According to r2SCAN meta-GGA, a Cr dopant on a Ge site (CrGe) (6-fold site) in titanite-type CaGe2O5 in C2/c (sublattice concentration 1/8) has a total magnetization of the cell of 2 Bohr magnetons and a maximum atom-resolved spin moment of 1.800 Bohr magnetons.